DFT results

- GeSb2Se2Te2 [R-3m], (10-11) surface, 3.5 Å film: r2SCAN+rVV10 E_vac − EF 4.9 eV
- ordered PbSe0.5Te0.5 [R-3m], (11-20) slab, 6.8 Å film: DFT-PBE specific surface energy 0.4 J m-2
- TaW2CN2 [Amm2], (010) slab, 17.6 Å film: DFT-PBE E_vac − EF 4.6 eV
- intermetallic Ag2CuSn [Pmn2_1], (100) slab, 4.6 Å film: DFT-PBEsol specific surface energy 0.9 J m-2